Calculated properties

Compound  System  Method  Remark  C 1s core-level binding energy (CLBE, Fermi-level reference, aligned to one measured peak) [eV]
bare Co(0001)  C atom (in CH3Al; bonded to 3 H and Al) of reacted AlMeCl2 (split into CH3Al (on Co) and 2 × Cl (on Co)), coverage 1.19 per nm²  PBEsol ΔSCF on r²SCAN+rVV10 geometries  its lab check passed, but had no case like this; other products may be lower; the hole is probably overscreened in this small cell  283.59